Simulation summary

titanium disilicide (TiSi2) in P2_1/m was studied in AM05, where its density of states within about 0.4 eV of the Fermi level equals 0.278 states/eV per atom.

A Zn-for-Li substitution in AlLiPI in R3m (25% Zn doping) was studied in PBE+D4, where its density of states within about 0.4 eV of the Fermi level equals 0.248 states/eV per atom.

Within r²SCAN, a neutral W antisite on the Nb site in niobium tungsten carbide NbWC2 in P-6m2 (supercell of 32 atoms) is found to have a density of states within about 0.4 eV of the Fermi level of 0.350 states/eV per atom.

Within SCAN, Li8Pt8ZnGa15 in F-43m is found to have a density of states within about 0.4 eV of the Fermi level of 0.227 states/eV per atom.

Within PBEsol+SOC, the hafnium tungsten carbide Hf3W3C5 in Cm is found to have a density of states within about 0.4 eV of the Fermi level of 0.359 states/eV per atom.

Within PBEsol, the calcium zinc antimonide CaZn2Sb2 in P-3m1 is found to have a density of states within about 0.4 eV of the Fermi level of 0.064 states/eV per atom.

spinel TiCrCuS4 in Imma was studied in r²SCAN, where its density of states within about 0.4 eV of the Fermi level equals 0.155 states/eV per atom, its spin polarisation near the Fermi level equals 20.61 % and its largest spin moment on one atom equals 2.976 μB.

Within r²SCAN, a neutral As vacancy in KFe2As2 in I4/mmm (25-atom cell) (remark: doubtful) is found to have a density of states within about 0.4 eV of the Fermi level of 0.471 states/eV per atom, a spin polarisation near the Fermi level of -28.75 %, a net spin moment of the cell of 11.74 μB and a largest spin moment on one atom of 2.422 μB.

A neutral Sn antisite on the Ca site in calcium tin germanide Ca2SnGe2 in P4/mbm (supercell of 30 atoms) was studied in AM05, where its density of states within about 0.4 eV of the Fermi level equals 0.422 states/eV per atom.

A neutral Nb-on-Mo antisite (site 2 of 3) in NbMo3S7Se in P3m1 (36-atom cell) was studied in GFN1-xTB (tight binding) (remark: doubtful: it relaxed to a cell whose proportions differ from the given one's by over 8%), where its density of states within about 0.4 eV of the Fermi level equals 0.405 states/eV per atom.

Within PBE, a Zr-for-Hf substitution in hafnium titanium silicide HfTi3Si4 in Pm (substitution level 1/4) is found to have a density of states within about 0.4 eV of the Fermi level of 0.401 states/eV per atom.

the lithium strontium germanide LiSr2Ge3 in Pnnm was studied in PBEsol, where its density of states within about 0.4 eV of the Fermi level equals 0.253 states/eV per atom.